DFT-PBEsol run on ZnHg2SSe2 [Cmc21] finished: volume = 25 Å³/atom
DFT-PBEsol run on GaRu3Cr2 [No. 123] finished: bulk modulus = 246 GPa